Compound, Space group, Case, Functional, Remark, Result
Ti₃Pd₅, "P4/mmm, tetragonal", "Hf(Pd) center (next to 9 Pd and 5 Ti), 1 in 20", LDA, -, density of states within about 0.4 eV of the Fermi energy 0.969 states/eV per atom
HfNbPtS₆, "P3m1, trigonal", "Pt(S)× center (site 6 of 6), 36-atom cell", LDA, -, density of states within about 0.4 eV of the Fermi energy 0.304 states/eV per atom
TaCo₃Al₂, "P4/mmm, tetragonal", -, vdW-DF, "doubtful: the average over energy may be far from the value at the Fermi level itself, and can even change the other way", density of states within about 0.4 eV of the Fermi energy 0.575 states/eV per atom
TiSe (titanium monoselenide), "Cmme, orthorhombic", -, r²SCAN+D3(BJ), -, density of states within about 0.4 eV of the Fermi energy 0.645 states/eV per atom
A15 Ti₃Pt, -, "Ir(Pt) center, 1 in 8", N12, -, density of states within about 0.4 eV of the Fermi energy 1.284 states/eV per atom
TiSi (titanium monosilicide), "Cmcm, orthorhombic", "Oᵢ× center, 24-atom cell", r²SCAN, -, density of states within about 0.4 eV of the Fermi energy 0.454 states/eV per atom
ScAg₄, "I4/m, tetragonal", "Pb(Ag) center, 4.17% Pb", LDA, -, density of states within about 0.4 eV of the Fermi energy 0.324 states/eV per atom
Co₂Pt₃Ni₂, "R3m, rhombohedral", "Au(Pt) center (next to 3 Ni and 9 Pt), 8.33% Au", r²SCAN, -, density of states within about 0.4 eV of the Fermi energy 0.913 states/eV per atom; electron spin polarization in an energy window around E_F -65.95 %; net spin magnetization integrated over the cell 24.44 μB; max. atomic spin moment m_s 2.030 μB
Pt₄S₂Se₅Te, "P3m1, trigonal", "Vac(S)× center (site 1 of 2), 36-atom cell", HSE12, -, density of states within about 0.4 eV of the Fermi energy 0.152 states/eV per atom
Ba₆Ag₅Ga, "C2/m, monoclinic", "In(Ag) center (site 3 of 3), 1 in 10", r²SCAN+SOC, -, density of states within about 0.4 eV of the Fermi energy 0.738 states/eV per atom
CeCoIrB₂C, "F222, orthorhombic", -, PBEsol, -, density of states within about 0.4 eV of the Fermi energy 1.035 states/eV per atom; mixing energy relative to CeIr₂B₂C and CeCo₂B₂C in the I4/mmm structure -22.51 meV/atom
ZrNbSb, "Pnma, orthorhombic", "Vac(Sb)× center, 24-atom cell", rev-vdW-DF2, -, density of states within about 0.4 eV of the Fermi energy 0.626 states/eV per atom
Al4NAs3, C2, "neutral As vacancy (site 2 of 2), 48-atom cell", r²SCAN, -, density of states within about 0.4 eV of the Fermi energy 0.145 states/eV per atom
PdNb₂S₆, "C2/m, monoclinic", -, TM, -, density of states within about 0.4 eV of the Fermi energy 0.158 states/eV per atom
Nb6Ag3Hg, Amm2, -, LDA, -, density of states within about 0.4 eV of the Fermi energy 0.622 states/eV per atom
La2OsFeSi4, Pm, -, PBEsol, -, density of states within about 0.4 eV of the Fermi energy 0.615 states/eV per atom
TiCoNiCu, Pmmm, "Au substituting for Ni, 1 in 8", HSE06, -, density of states within about 0.4 eV of the Fermi energy 0.331 states/eV per atom
Au9Ga2Bi, P6/mmm, "Cd substituting for Ga, 1 in 6", rev-vdW-DF2, -, density of states within about 0.4 eV of the Fermi energy 0.309 states/eV per atom
Pd₂CuAl, "I4/mmm, tetragonal", "Fe(Pd) center, 10% Fe", PBEsol, -, density of states within about 0.4 eV of the Fermi energy 0.382 states/eV per atom; electron spin polarization in an energy window around E_F -29.74 %; net spin magnetization integrated over the cell 2.144 μB; max. atomic spin moment m_s 2.300 μB
BaPdGa₆, "P4/mmm, tetragonal", "Li(Pd) center, 1 in 4", HISS, -, density of states within about 0.4 eV of the Fermi energy 0.236 states/eV per atom
Heusler Co₂FeSi, -, "Zr(Fe) center, 1 in 8", HSE06, -, density of states within about 0.4 eV of the Fermi energy 0.141 states/eV per atom; electron spin polarization in an energy window around E_F 99.31 %; net spin magnetization integrated over the cell 44 μB; max. atomic spin moment m_s 3.323 μB
Sr₂Pt₂Sn, "P1̄, triclinic", "Zr(Sr) center, 1 in 12", HSE12, -, density of states within about 0.4 eV of the Fermi energy 0.407 states/eV per atom
Fe₄CoNi₇, "P1̄, triclinic", -, PBEsol, -, density of states within about 0.4 eV of the Fermi energy 1.005 states/eV per atom; electron spin polarization in an energy window around E_F -53.46 %; max. atomic spin moment m_s 2.651 μB
Ta₅W₂, "R3̄m, rhombohedral", "W(Ta)× center (next to 7 Ta and 1 W), 28-atom cell", HSE06, -, density of states within about 0.4 eV of the Fermi energy 0.717 states/eV per atom
Ti₈C₂N₃, "C2/m, monoclinic", "Vac(Ti)× center (next to 1 C and 3 N), 26-atom cell", vdW-DF2, -, density of states within about 0.4 eV of the Fermi energy 0.532 states/eV per atom
Ba₃Mg₄Zn₄, "I4̄2m, tetragonal", "Sr(Ba) center, 1 in 9", r²SCAN, -, density of states within about 0.4 eV of the Fermi energy 0.764 states/eV per atom
4Hc-tantalum diselenide, -, "Ti(Ta) center (site 1 of 2), 1 in 16", rVV10, -, density of states within about 0.4 eV of the Fermi energy 0.675 states/eV per atom
ZnGa5O8, I-4m2, -, r²SCAN, -, density of states within about 0.4 eV of the Fermi energy 0.079 states/eV per atom
SrLa₂P, "Cm, monoclinic", "Vac(P)× center, 36-atom cell", SCAN+rVV10, -, density of states within about 0.4 eV of the Fermi energy 1.306 states/eV per atom
SrLaAg₂Ge₂, "P3̄m1, trigonal", "Hᵢ× center, 24-atom cell", r²SCAN+SOC, -, density of states within about 0.4 eV of the Fermi energy 0.448 states/eV per atom
TcF₂Cl₂, "Cmmm, orthorhombic", -, optB88-vdW, -, density of states within about 0.4 eV of the Fermi energy 0.943 states/eV per atom
Ru₂Al₃, "I4/mmm, tetragonal", -, mBEEF, -, density of states within about 0.4 eV of the Fermi energy 0.279 states/eV per atom